Task: estimate the DD-RSH-CAM result for interstitial Zn in MgO (Fm-3m) (remark: a lower state may be missing; the host's gap may be too wide; this method missed its lab check).
Answer: transition level above valence band (+2/+1) 6.47 eV, transition level below conduction band (+2/+1) 2.05 eV, transition level above valence band (+1/0) 6.83 eV and transition level below conduction band (+1/0) 1.70 eV

Task: estimate the r2SCAN meta-GGA result for Al on Ga's site next to interstitial F in wurtzite GaN (P63mc) (in its lowest form at each charge) (remark: not checked against measurements).
Answer: transition level above valence band (+1/-1) 0.09 eV, pressure coefficient of the transition level's height above the valence band (+1/-1) -11 meV/GPa and pressure coefficient of the transition level's depth below the conduction band (+1/-1) 46 meV/GPa

Q: What does HSE06 hybrid DFT give for an interstitial chlorine atom in rutile MgF2 (remark: a lower state may be missing; the guest may have taken a host atom's site; the carriers may be the host's own; a charge may not be stable; the host's gap may be too narrow; this method missed its lab check)?
A: The transition level above valence band (+3/+2) is 0.30 eV, the transition level below conduction band (+3/+2) is 9.16 eV, the transition level above valence band (+2/+1) is 1.17 eV and the transition level below conduction band (+2/+1) is 8.30 eV.

Task: estimate the r2SCAN with HSE06 band edges + a polaron self-interaction correction result for B on Zr's site in HfZrO4 (Cmmm) (remark: the host's gap may be too narrow; the carriers probably lie mostly on the host's atoms; this method missed its lab check).
Answer: transition level above valence band (+3/0) 0.89 eV, transition level below conduction band (+3/0) 4.41 eV, transition level above valence band (0/-1) 1.02 eV and transition level below conduction band (0/-1) 4.27 eV

Q: What does HSE06 hybrid DFT give for the complex formed by a fluorine-on-oxygen substitution and an oxygen monovacancy in alpha-quartz SiO2 (minimum-energy configuration at every charge state) (remark: its two charges lie on unlike sites or axes; not checked against measurements)?
A: The transition level above valence band (0/-1) is 5.48 eV, the pressure coefficient of the transition level's height above the valence band (0/-1) is -111 meV/GPa and the pressure coefficient of the transition level's depth below the conduction band (0/-1) is 216 meV/GPa.

Q: What does r2SCAN meta-GGA give for amorphous ZrO2 with one added Cu atom (averaged over the lowest-energy site in each cell) (remark: not checked against measurements; a learned potential made the glass)?
A: The transition level above valence band (+2/+1) is 1.75 eV.

Q: What does DD-RSH-CAM give for a potassium-on-silicon substitution in β-SiC?
A: The transition level above valence band (+1/0) is 1.54 eV, the transition level below conduction band (+1/0) is 0.91 eV, the transition level above valence band (0/-1) is 2.04 eV and the transition level below conduction band (0/-1) is 0.40 eV.

Q: What does HSE06 hybrid DFT give for an interstitial nitrogen atom in alpha-GeSe (remark: a charge may not be stable; a lower state may be missing; this method missed its lab check)?
A: The transition level above valence band (-1/-3) is 1.22 eV and the transition level below conduction band (-1/-3) is 0.14 eV.

Q: What does r2SCAN with HSE06 band edges give for a nickel-on-gallium substitution in β-Ga2O3 (4i lattice site, nearest-neighbour shell of 6 O atoms, mean separation 2.00 Å) (remark: less sure for a partly filled d or f shell; the host's gap may be too narrow; this method missed its lab check)?
A: The transition level above valence band (+1/0) is 1.63 eV, the transition level below conduction band (+1/0) is 2.56 eV, the transition level above valence band (0/-1) is 2.27 eV and the transition level below conduction band (0/-1) is 1.92 eV.

Q: What does DD-RSH-CAM give for interstitial Mo in YAG (Y3Al5O12) (Ia-3d) (remark: a lower state may be missing; less sure for a partly filled d or f shell; an unsure finite-size correction; the carriers may be the host's own; a charge may not be stable; the host's gap may be too wide; this method missed its lab check)?
A: The transition level above valence band (+6/+5) is 1.20 eV and the transition level below conduction band (+6/+5) is 6.89 eV.

Task: estimate the DD-r2SCAN result for the complex formed by a substitutional bismuth impurity and a monovacancy in Si-I (total magnetization (μB): 2 for q = +1, 1 for q = 0) (remark: the spin is unsure; may be a broken-symmetry spin state).
Answer: transition level above valence band (+1/0) 0.13 eV and transition level below conduction band (+1/0) 1.02 eV

Task: estimate the rev-vdW-DF2 result for Cl adatom on free-standing monolayer InSe (remark: the same atoms are lower as another defect; such values missed their lab check).
Answer: transition level above valence band (0/-1) 1.07 eV, transition level below conduction band (0/-1) 0.39 eV and transition level relative to the vacuum level (0/-1) -5.09 eV

Q: What does HSE06 hybrid DFT give for Fe on Ge's site in alpha-GeTe (R3m) (remark: spin-orbit coupling matters here, and is left out; less sure for a partly filled d or f shell; a charge may not be stable; this method missed its lab check)?
A: The transition level above valence band (0/-1) is 0.67 eV and the transition level below conduction band (0/-1) is 0.06 eV.

Task: estimate the HSE06 hybrid DFT result for a germanium-on-aluminum substitution in wurtzite AlN (remark: the host's gap may be too narrow; this method missed its lab check).
Answer: transition level above valence band (+1/-1) 4.75 eV and transition level below conduction band (+1/-1) 0.85 eV

Task: estimate the HSE06 hybrid DFT result for a rhodium-on-hafnium substitution in monoclinic HfO2 (#14) (total magnetization (μB): 2 for q = +1, 1 for q = 0) (remark: the spin is unsure).
Answer: transition level above valence band (+1/0) 0.90 eV and transition level below conduction band (+1/0) 4.82 eV

Q: What does G₀W₀@r2SCAN + r2SCAN+rVV10 relaxation energies give for Ir on W's site in 2H-WSe2 (P63/mmc) (remark: spin-orbit coupling matters here, and is left out; less sure for a partly filled d or f shell; not converged with the cell's size; not checked against measurements)?
A: The transition level above valence band (+1/0) is 0.60 eV and the transition level above valence band (0/-1) is 0.94 eV.